We ran rev-vdW-DF2 on an ordered monolayer of the alkyne C6H10 (R-C≡CH → RCC* + ½ H2, R = butyl) on pristine (0001) facet of Ru (grafting density 4.54 molecules/nm², 2 per simulation cell) (remark: this kind of calculation missed its lab check; such tilts were far too large) and found that its average angle between the molecular tails and the surface normal is 45.5 °. When an ordered monolayer of the thiol C6H6S (R-SH → RS* + H*, R = phenyl, H* on a surface anion) on bare (-111) surface of the monoclinic polymorph of HfO2 (grafting density 4.58 molecules/nm², 2 per simulation cell) is calculated with rev-vdW-DF2 (remark: this kind of calculation missed its lab check; such tilts were far too large; protons moved, so the layer isn't quite the equation's product), the average angle between the molecular tails and the surface normal is 44 °. When an ordered monolayer of the amine C8H19N (R-NH2 → RNH2*, R = octyl) on pristine (100) facet of Cu (grafting density 4.51 molecules/nm², 2 per simulation cell) is calculated with rev-vdW-DF2 (remark: this kind of calculation missed its lab check; such tilts were far too large; not every molecule is bonded to the surface), the average angle between the molecular tails and the surface normal is 34.5 °. When an ordered monolayer of the carboxylic acid C7H6O2 (R-COOH → RCOO* + H*, R = phenyl, H* on a surface anion) on clean anatase TiO2(101) surface (grafting density 3.45 molecules/nm², 2 per simulation cell) is calculated with rev-vdW-DF2 (remark: this kind of calculation missed its lab check; such tilts were far too large), the average angle between the molecular tails and the surface normal is 38.5 °. When an ordered monolayer of the thiol C6H6S (R-SH → RS* + ½ H2, R = phenyl) on bare Mo(110) (4.77 molecules per nm², 2 per cell) is calculated with rev-vdW-DF2 (remark: this kind of calculation missed its lab check; such tilts were far too large), the average angle between the molecular tails and the surface normal is 11.5 °. When an ordered monolayer of the aminosilane C15H35NSi (O-H* + R-SiMe2(NMe2) → O-SiMe2R* + HNMe2, R = undecyl) on OH-terminated α-quartz SiO2(0001) with 9.7 geminal OH groups per nm² (grafting density 2.44 molecules/nm², 2 per simulation cell) is calculated with rev-vdW-DF2 (remark: this kind of calculation missed its lab check; such tilts were far too large), the average angle between the molecular tails and the surface normal is 57.5 °. When an ordered monolayer of the phosphonic acid C8H19O3P (R-PO(OH)2 → RPO3H* + H*, R = octyl, H* on a surface anion) on bare (-111) surface of the monoclinic polymorph of ZrO2 (grafting density 4.51 molecules/nm², 2 per simulation cell) is calculated with rev-vdW-DF2 (remark: this kind of calculation missed its lab check; such tilts were far too large; a proton has passed between the heads, so the equation gives their average form), the average angle between the molecular tails and the surface normal is 17 °. We ran rev-vdW-DF2 on an ordered monolayer of the phosphonic acid C12H11O3P (R-PO(OH)2 → RPO3H* + H*, R = biphenyl-4-yl, H* on a surface anion) on clean α-Al2O3(0001) surface (grafting density 5.11 molecules/nm², 2 per simulation cell) (remark: this kind of calculation missed its lab check; such tilts were far too large; protons moved, so the layer isn't quite the equation's product; includes a rearrangement of the surface) and found that its average angle between the molecular tails and the surface normal is 1.5 °. When an ordered monolayer of the phosphonic acid C18H39O3P (R-PO(OH)2 → RPO3* + H2, R = octadecyl) on pristine (110) facet of W (grafting density 4.04 molecules/nm², 2 per simulation cell) is calculated with rev-vdW-DF2 (remark: this kind of calculation missed its lab check; such tilts were far too large), the average angle between the molecular tails and the surface normal is 46 °. When an ordered monolayer of the amine C12H27N (R-NH2 → RNH2*, R = dodecyl) on unfunctionalized TiN(100) (grafting density 3.2 molecules/nm², 2 per simulation cell) is calculated with rev-vdW-DF2 (remark: this kind of calculation missed its lab check; such tilts were far too large), the average angle between the molecular tails and the surface normal is 56.5 °.